Computed values

With r²SCAN, we obtain for Ce3Ru2Au2Si4 (Immm, #71) a cerium 5d density of states at the Fermi energy per eV per cerium atom of 0.59, a cerium 4f density of states at the Fermi energy per eV per cerium atom of 0.83, a ruthenium 4d density of states at the Fermi energy per eV per ruthenium atom of 0.32, a gold 5d density of states at the Fermi energy per eV per gold atom of 0.071 and a silicon 3p density of states at the Fermi energy per eV per silicon atom of 0.19.

Calculations on Y4SnTe2S (Imma) with r²SCAN+rVV10 yield an yttrium 4d density of states at the Fermi energy per eV per yttrium atom of 0.61, a tin 5s density of states at the Fermi energy per eV per tin atom of 0.004, a tin 5p density of states at the Fermi energy per eV per tin atom of 0.14, a tellurium 5s density of states at the Fermi energy per eV per tellurium atom of 0.006, a tellurium 5p density of states at the Fermi energy per eV per tellurium atom of 0.083 and a sulfur 3p density of states at the Fermi energy per eV per sulfur atom of 0.043.

Calculations on Au2AgSb (Pmc21, #26) with r²SCAN yield a gold 5d density of states at the Fermi energy per eV per gold atom of 0.11, a silver 4d density of states at the Fermi energy per eV per silver atom of 0.047, an antimony 5s density of states at the Fermi energy per eV per antimony atom of 0.044 and an antimony 5p density of states at the Fermi energy per eV per antimony atom of 0.59.

Calculations on Mn5Co (Cmmm, #65) with r²SCAN yield a manganese 3d density of states at the Fermi energy per eV per manganese atom of 0.55 and a cobalt 3d density of states at the Fermi energy per eV per cobalt atom of 0.29.

With r²SCAN, we obtain for UIr2Zn20 (Fd-3m, #227) a uranium 6d density of states at the Fermi energy per eV per uranium atom of 0.47, a uranium 5f density of states at the Fermi energy per eV per uranium atom of 1.81, an iridium 5d density of states at the Fermi energy per eV per iridium atom of 0.20 and a zinc 3d density of states at the Fermi energy per eV per zinc atom of 0.005.

With r²SCAN, we obtain for LaTa2Ir2 (I4/mmm, #139) a lanthanum 5d density of states at the Fermi energy per eV per lanthanum atom of 0.81, a lanthanum 4f density of states at the Fermi energy per eV per lanthanum atom of 0.10, a tantalum 5d density of states at the Fermi energy per eV per tantalum atom of 0.56 and an iridium 5d density of states at the Fermi energy per eV per iridium atom of 0.20.

Calculations on Au6Zn2In (C2/m, #12) with r²SCAN yield a gold 5d density of states at the Fermi energy per eV per gold atom of 0.072, a zinc 3d density of states at the Fermi energy per eV per zinc atom of 0.006, an indium 5s density of states at the Fermi energy per eV per indium atom of 0.15 and an indium 5p density of states at the Fermi energy per eV per indium atom of 0.38.

With r²SCAN, we obtain for Ti2Nb4Ga3C3 (C2/c, #15) a titanium 3d density of states at the Fermi energy per eV per titanium atom of 0.53, a niobium 4d density of states at the Fermi energy per eV per niobium atom of 0.53, a gallium 4s density of states at the Fermi energy per eV per gallium atom of 0.007, a gallium 4p density of states at the Fermi energy per eV per gallium atom of 0.15 and a carbon 2p density of states at the Fermi energy per eV per carbon atom of 0.056.

With r²SCAN, we obtain for Cu2AuZn5 (Fmmm, #69) a copper 3d density of states at the Fermi energy per eV per copper atom of 0.059, a gold 5d density of states at the Fermi energy per eV per gold atom of 0.046 and a zinc 3d density of states at the Fermi energy per eV per zinc atom of 0.005.

With r²SCAN, we obtain for Ca2In3 (Fdd2) a calcium 3d density of states at the Fermi energy per eV per calcium atom of 0.34, an indium 5s density of states at the Fermi energy per eV per indium atom of 0.035 and an indium 5p density of states at the Fermi energy per eV per indium atom of 0.36.

Calculations on Sc2ZrGa3 (Cmmm, #65) with r²SCAN yield a scandium 3d density of states at the Fermi energy per eV per scandium atom of 0.82, a zirconium 4d density of states at the Fermi energy per eV per zirconium atom of 1.05, a gallium 4s density of states at the Fermi energy per eV per gallium atom of 0.061 and a gallium 4p density of states at the Fermi energy per eV per gallium atom of 0.19.

With r²SCAN, we obtain for RhPtCuSn (F-43m, #216) a rhodium 4d density of states at the Fermi energy per eV per rhodium atom of 1.24, a platinum 5d density of states at the Fermi energy per eV per platinum atom of 0.51, a copper 3d density of states at the Fermi energy per eV per copper atom of 0.10, a tin 5s density of states at the Fermi energy per eV per tin atom of 0.042 and a tin 5p density of states at the Fermi energy per eV per tin atom of 0.46.

With r²SCAN, we obtain for Zr3TiAs2P2 (P3m1) a zirconium 4d density of states at the Fermi energy per eV per zirconium atom of 0.49, a titanium 3d density of states at the Fermi energy per eV per titanium atom of 0.71, an arsenic 4s density of states at the Fermi energy per eV per arsenic atom of 0.005, an arsenic 4p density of states at the Fermi energy per eV per arsenic atom of 0.045 and a phosphorus 3p density of states at the Fermi energy per eV per phosphorus atom of 0.030.

Calculations on Ca2Fe2C3 (C2/m, #12) with r²SCAN yield a calcium 3d density of states at the Fermi energy per eV per calcium atom of 0.17, an iron 3d density of states at the Fermi energy per eV per iron atom of 0.61 and a carbon 2p density of states at the Fermi energy per eV per carbon atom of 0.16.

Calculations on UFe2Ge2 (I4/mmm, #139) with r²SCAN yield a uranium 6d density of states at the Fermi energy per eV per uranium atom of 0.43, a uranium 5f density of states at the Fermi energy per eV per uranium atom of 0.94, an iron 3d density of states at the Fermi energy per eV per iron atom of 0.57, a germanium 4s density of states at the Fermi energy per eV per germanium atom of 0.014 and a germanium 4p density of states at the Fermi energy per eV per germanium atom of 0.15.

Calculations on ordered BaGa0.5Al1.5 (Pmm2, #25) with r²SCAN yield a barium 5d density of states at the Fermi energy per eV per barium atom of 0.38, a gallium 4s density of states at the Fermi energy per eV per gallium atom of 0.005, a gallium 4p density of states at the Fermi energy per eV per gallium atom of 0.52 and an aluminum 3p density of states at the Fermi energy per eV per aluminum atom of 0.38.